Computed values

DFT-PBEsol gives AlAs3Ga3N in Amm2, #38 a mean atomic volume of 20 Å^3/atom.